Computed values

With r2SCAN+rVV10, we obtain for SnCaRb₂Br₆ [P2₁/c, monoclinic] a closest Ca–Br contact distance of 2.86 Å, a closest Sn–Br contact distance of 2.94 Å and a closest Rb–Br contact distance of 3.40 Å.

With r2SCAN+rVV10, we obtain for HgCaBaCl₆ [P3̄1c, trigonal] a closest Hg–Cl contact distance of 2.68 Å, a closest Ca–Cl contact distance of 2.72 Å and a closest Ba–Cl contact distance of 3.07 Å.

With r²SCAN, we obtain for Cu₂Pd₆Ni [Fmmm, orthorhombic] a closest Ni–Pd contact distance of 2.59 Å and a closest Pd–Cu contact distance of 2.60 Å.

Calculations on GaPd₃Mn₂ [Cmmm, orthorhombic] with r²SCAN yield a closest Pd–Ga contact distance of 2.63 Å and a closest Mn–Pd contact distance of 2.67 Å.

Calculations on MnNaCsBr₄ [P2₁/m, monoclinic] with r2SCAN+U+rVV10 yield a closest Mn–Br contact distance of 2.47 Å, a closest Na–Br contact distance of 2.86 Å and a closest Cs–Br contact distance of 3.48 Å.

Calculations on BaCa3Zn [P21/m] with r²SCAN yield a nearest-neighbour Zn–Zn distance of 2.56 Å, a closest Ca–Zn contact distance of 3.17 Å and a closest Ba–Ca contact distance of 4.15 Å.

Calculations on Fe₂La₅ [C2/c, monoclinic] with r²SCAN yield a closest La–Fe contact distance of 2.53 Å.

Calculations on Al₂Pd₉Mn [P4/mmm, tetragonal] with r²SCAN yield a closest Pd–Al contact distance of 2.72 Å, a nearest-neighbour Pd–Pd distance of 2.72 Å and a closest Mn–Pd contact distance of 2.76 Å.

With r2SCAN+rVV10, we obtain for C₁₇H₁₇N₃Zn [C2/c, monoclinic] a closest H–C contact distance of 1.08 Å, a closest N–C contact distance of 1.33 Å and a closest Zn–C contact distance of 2.02 Å.

Calculations on Ba(H2Se)(SeH)2 [Pmc21] with r2SCAN+rVV10 yield a closest H–Se contact distance of 1.47 Å and a closest Ba–Se contact distance of 3.29 Å.

With r2SCAN+rVV10, we obtain for C₄H₆N₁₄Ni [P1̄, triclinic] a closest C–H contact distance of 1.08 Å, a nearest-neighbour N–N distance of 1.17 Å, a closest C–N contact distance of 1.32 Å and a closest Ni–N contact distance of 2.04 Å.

Calculations on IrYSi [P2₁/c, monoclinic] with r²SCAN yield a closest Ir–Si contact distance of 2.34 Å and a closest Y–Ir contact distance of 2.97 Å.

Calculations on RbK2Tl2Cl5 [Immm] with r2SCAN+rVV10 yield a closest K–Cl contact distance of 3.11 Å, a closest Rb–Cl contact distance of 3.17 Å and a closest Tl–Cl contact distance of 3.17 Å.

Calculations on Rh₅FeTi₄ [P4/mmm, tetragonal] with r²SCAN yield a closest Ti–Rh contact distance of 2.59 Å and a closest Fe–Rh contact distance of 2.64 Å.

With r²SCAN, we obtain for In9GaSn2 [Pmmm] a closest In–Ga contact distance of 3.04 Å, a nearest-neighbour In–In distance of 3.13 Å and a closest In–Sn contact distance of 3.21 Å.

With r2SCAN+rVV10, we obtain for Cs6HCl2F3 [C2/m] a closest Cs–F contact distance of 2.97 Å, a closest Cs–H contact distance of 3.24 Å and a closest Cs–Cl contact distance of 3.35 Å.